[r2SCAN ΔSCF on r2SCAN+rVV10 geometries] fluorinated monoclinic HfO2(-111), with 18.3 F per nm², N atom (bonded to 2 H and N, and to Hf of the surface; donating an H bond to F; one of 2 alike) of intact adsorbed N2H4, coverage 0.76 per nm² (remark: its lab check passed, but had no case like this; the surface is metastable, as it has a lower form; a bond of the surface opens): N 1s BE (vs. E_vac of the adsorbate-free surface, one-point calibration to experiment) = 407.82 eV
[r2SCAN+rVV10] WSe2 (tungsten(IV) selenide) in P63/mmc, no. 194, 2H phase, sheared along [-12-10] on (10-10), remaining stresses zero: interatomic distance of the most elongated W-Se neighbor pair at 17.5% applied shear strain = 2.598 Å, interatomic distance of the most elongated W-Se neighbor pair at 21% applied shear strain = 2.608 Å, interatomic distance of the most elongated W-Se neighbor pair at 24.5% applied shear strain = 2.616 Å
[BEEF-vdW on rev-vdW-DF2 geometries] bare Re(0001), ordered monolayer of the amine C12H27N (R-NH2 → RNH2*, R = dodecyl), 5.08 molecules per nm², 1 per cell (remark: not checked against measurements): monolayer formation energy per molecule from the uncoated substrate and the vapor (negative values favorable) = -1.18 eV, Φ_bare = 5.23 eV
[ωB97M-V/SMD//B3LYP-D4] aqueous oxidation of the Si-Si bond of Si(NH2)3-SiH3 (a cluster model of silicon-rich nitride) by HO2⁻, 1 M etchant, +3 explicit H2O, multi-step oxidation (remark: this method missed its lab check): relative Gibbs energy of the pre-reactive complex (25 °C, separated reactants as zero) = 20.0 kJ mol⁻¹, G(TS1) − G(separated reactants) for Si–O formation at 25 °C = 37.4 kJ mol⁻¹, relative Gibbs energy of the intermediate adduct (25 °C, separated reactants taken as zero) = 21.0 kJ mol⁻¹, ΔG(isolated reactants → TS2) at 25 °C (Si-O forms while Si-Si and O-O break in TS2) = 31.3 kJ mol⁻¹, Gibbs free energy of the product complex relative to the separated reactants at 25 °C = -544.9 kJ mol⁻¹
[r²SCAN] sinoite (disilicon dinitride oxide), diffusion of interstitial carbon, path: the lowest for long-range travel along one line, charge -2 (remark: not checked against measurements): activation barrier for hopping = 2.19 eV
[RPBE at r2SCAN's lattice] wurtzite aluminium nitride, complex formed by a nitrogen self-interstitial and a nitrogen self-interstitial, charge state -2, Cs symmetry: smallest bond length r(N–N) in the defect center = 1.529 Å, 2nd-shortest N-N bond length at the defect = 1.547 Å
[detailed balance with unit sticking on RPBE//rev-vdW-DF2] OCHCHCO adsorbed on the Rh(100) surface (remark: the same calculation in rev-vdW-DF2 missed its lab check on binding energies): log10 of the rate constant for desorption in s⁻¹ at 200 °C = 6.1, log10 of the rate constant for desorption in s⁻¹ at 300 °C = 8.5, log10 of the rate constant for desorption in s⁻¹ at 400 °C = 10.1
[DFT-LDA] (Dy, H) co-doped rutile TiO2 (1 Ti-site Dy and 1 interstitial H in 16 f.u.), lowest in energy of the arrangements tried, relaxed to σ_ij = 0, P1 space group, indexed on the ideal rutile cell with a ≤ b (remark: not checked against measurements; the rutile cell can't hold a distortion that may lower it; the cell is polar, so this may be a frozen ferroelectric's response; undoped rutile TiO2 comes out much too soft; includes local shifts around the defects): polarization estimated from nominal ionic charges = 7.2 μC/cm²
[HSE06 on r2SCAN geometries] ZnO (zinc(II) oxide) in P63mc, no. 186, sodium on the zinc sublattice at a threading edge dislocation with b = 1/3⟨11-20⟩, Burgers vector 1/3⟨11-20⟩, line along [0001], glide plane (1-100), core structure: 8 ring, one defect per 10.4 Å of line (remark: the same calculation in r2SCAN missed its lab check in Si): dislocation binding energy of the defect with charge -1, positive if attractive = 0.93 eV
[transition-state theory with Eckart tunneling on ωB97M-V//ωB97X-D3(BJ)] gas-phase Al(CH3CH(CH3)O)(CH3)2 + PH3 → Al(CH3)2(PH2) + CH3CH(CH3)OH (remark: this method missed its lab check on rates): base-10 logarithm of the high-pressure-limit probability of reaction per collision at 100 °C = -15.8, base-10 logarithm of the high-pressure-limit probability of reaction per collision at 200 °C = -13.4, base-10 logarithm of the high-pressure-limit probability of reaction per collision at 300 °C = -11.9, base-10 logarithm of the high-pressure-limit probability of reaction per collision at 400 °C = -10.8
[ωB97M-V/C-PCM//B3LYP-D4] In-As bond oxidation in an aqueous medium with H2O2 as the oxidizing agent (InAs represented by an In(OH)2(H2O)-AsH2 cluster), 1 extra explicit H2O, 1 M etchant, multistep oxidation (remark: this method missed its lab check; probably too high, as this functional overestimates saddles with a long O-O bond; the metal has fewer neighbors than in many solids, so may react far more easily than its film; the metal may hold too few waters; ωB97M-V's barriers on metals are below measured ones): ΔG‡ at 25 °C (maximum rise in G from the reactants or any prior minimum) = 128.9 kJ mol⁻¹, log10 of the Eyring rate constant per bond (s⁻¹) at 25 °C and 1 M etchant = -9.8
[DFT-LDA] bilayer of WSiGeN4 (N-Ge-N-W-N-Si-N from the bottom) on MoSi2N4 in AbBcBbA AcCbCcA stacking, sites labeled bottom to top, uppercase for anions and lowercase for cations, strained to the same lattice parameter (remark: not checked against measurements): relative energy with respect to AbBcBbA BaAcAaB stacking = 62.98 meV per unit cell, vertical separation between the closest atomic planes of neighboring layers = 3.551 Å, potential step ΔV (upper minus lower vacuum) = 533.3 mV
[HSE] zircon (ZrSiO4), complex formed by interstitial hydrogen and yttrium at the zirconium position, q = -1, S = 1/2, approximately C1 symmetry (remark: this charge is never the stable one): combined contribution of all hydrogen atoms to the net spin magnetisation = 0.02 electrons, combined contribution of all oxygen atoms to the net spin magnetisation = 0.21 electrons, combined contribution of all silicon atoms to the net spin magnetisation = 0.02 electrons, combined contribution of all yttrium atoms to the net spin magnetisation = 0.00 electrons, combined contribution of all zirconium atoms to the net spin magnetisation = 0.75 electrons
[ωB97M-V//r2SCAN+rVV10] otherwise bare GaN(10-10), reaction H2(g) + Cl* → H* + HCl(g) (exchange with a surface group; the molecule's H atom bonds to the surface group's Cl atom, and the rest of the molecule stays on the surface) at a surface Ga atom, H* on an N next to the site, 1.32 nm² cell (remark: not checked against measurements): E_ads before reaction (negative = bound) = -0.21 eV, E_rxn (separated products vs. separated reactants) = 1.20 eV
[r2SCAN+rVV10] (100)-oriented Si0.5Ge0.5 with a 2×1 surface whose dimer atoms each carry one F, etch step (*Ge)(*Si)GeF2 + HF(g) → (*Ge)GeF3 + *SiH (HF breaking the Ge-Si back bond; once the site has reacted with 1 F2), the Ge atom with initial neighbours F 1.72 Å, F 1.78 Å, Si 2.40 Å, Ge 2.43 Å, cleaving its 2.40 Å bond, 1.22 nm² slab cell (remark: not checked against measurements; one random arrangement of the alloy): adsorption energy E_ads before reaction (negative = exothermic) = -0.57 eV, ΔE_rxn from isolated reactants to product = -0.26 eV
[RPBE + transition-state theory with a kT/h prefactor] Ga dangling bond (back-bonds to two As and one O) near Al2O3 on In0.5Ga0.5As(001) with a cation-terminated surface, 0.5 Å into the In0.5Ga0.5As from interface 1, the upper cation-terminated (001) face of In0.5Ga0.5As against Al2O3, total charge 0, reaction: Ga-H → bare Ga + H on a nearby anion (remark: one path at one site in one model; not checked against measurements): log10(k_f/s⁻¹) with zero-point energy correction at 125 °C = -0.8, log10(k_f/s⁻¹) with zero-point energy correction at 400 °C = 5.1
[LC-ωPBE-D3(BJ)/SMD//B3LYP-D4] aqueous Si-Si bond oxidation by H2O2 with added NH3 in the SiH2(OH)-SiH3 cluster used to model silicon, stepwise oxidation by 1 molar preassociated etchant with 3 added explicit waters (remark: this method missed its lab check): ΔG‡ at 25 °C (maximum rise in G from the reactants or any prior minimum) = 71.2 kJ mol⁻¹, log10(k_Eyring/s⁻¹) per bond at 25 °C with 1 mol/L pre-associated etchant = 0.3
[r²SCAN] a-In–Ga–Zn–O with cation ratio In:Ga:Zn = 3:2:1, O atom (bonded to 2 In and 1 Ga; 3.78 Å from the defect) at an O vacancy holding two H (charge 0; as two H on metals; the missing O was bonded to 2 In, 1 Ga and 1 Zn; nearest metals Zn at 1.7 Å, Ga at 2.0 Å, In at 2.8 Å, In at 2.8 Å and In at 3.2 Å) (remark: such values missed their lab check; a learned potential made the glass; includes a lasting rearrangement of the glass): ¹⁷O quadrupolar coupling constant C_Q = 3.73 MHz, asymmetry η_Q of the quadrupole coupling tensor = 0.49
[r²SCAN] 2H-CdSe (P6₃mc) with Ga substituting for 2.78% of the Cd, 4.9×10²⁰ cm⁻³, periodic impurity array (q = 0), undoped r2SCAN+rVV10 latt. params., w/o SOC (remark: the same calculation in HSE06 missed its lab check): m*_opt ∥ c (undoped host, rigid bands, same n) = 0.311 m_0, optical effective mass perpendicular to the c axis (undoped host, rigid bands, same electron concentration) = 0.345 m_0
[ωB97M-V/SMD//B3LYP-D4] TS1 (Hf(OH)3-OHf(OH)3 + H3PO4, Hf–O cleavage, HfO2 cluster model, aq.), 6 further explicit waters, etchant at 1 mol/L, a path on which the metal first binds the new group; at this point: Hf-O forms: WBI of the Hf–O bond to the leaving group = 0.47, intrinsic atomic orbital (IAO) charge on the Hf center = 1.75 e, charge of the departing O atom in the intrinsic atomic orbital basis = -0.80 e, Wiberg bond order of the Hf–O bond being formed = 0.16
[PBEsol on r2SCAN geometries] TiAlN2 in I41/amd, Be migration by the vacancy mechanism, an ordered alloy, on N's site, paired with a vacancy of N (remark: the same calculation in r2SCAN missed its lab check): E_a for diffusion at constant c_v = 1.61 eV
[PBEsol on r2SCAN+rVV10 geometries] shorted thin-film capacitor of wurtzite-structured Al0.67Sc0.33N(0001) with Ti-terminated TiN(111) as top and bottom electrodes, 8 cation planes thick, ordered alloy with zigzag chains of the minority cation, rock-salt TiN strained to the film, abrupt single-domain model, Nb replacing the metal in the electrode's first plane at the top interface, P pointing away from the top interface (remark: not checked against measurements; the electrode is strained by up to 5.6%): ΔSBH_n (top interface, relative to unmodified) = -0.02 eV
[r2SCAN+rVV10] amorphous phase of Y2O3, one He atom, solute at rest in its lowest-energy site in one amorphous cell, centred 2.46 Å from the nearest atom of the solute-free host, minimum solute–host separation r(He–O) = 2.59 Å (remark: a learned potential made the glass): harmonic wavenumber ν̃ of the highest-frequency guest mode in a rigid glass matrix = 320 cm⁻¹, 2nd highest harmonic frequency of the guest (host atoms fixed) = 220 cm⁻¹, rigid-host harmonic frequency ω of guest mode 3 (in descending order of frequency) = 110 cm⁻¹
[HSE] O vacancy decorated with 2 H atoms in the interfacial region of SiO2 on the polar faces of GaN, N-face (000-1) GaN/a-SiO2 interface 2, 1.4 Å into the SiO2 (remark: one site in one model; includes a wider rearrangement of the stack; not checked against measurements): binding energy (positive if bound) relative to 2 separate atoms of interstitial H 3.9 Å into the amorphous SiO2 (Fermi level at mid-gap of GaN) = -2.70 eV